First-principles data

## Zn(acac)2 precursor on bare Cu(111), intact molecule, surface coverage 0.67 nm^-2
rev-vdW-DF2 results
closest bonding distance of adsorbate Zn to surface Cu: 2.58 Å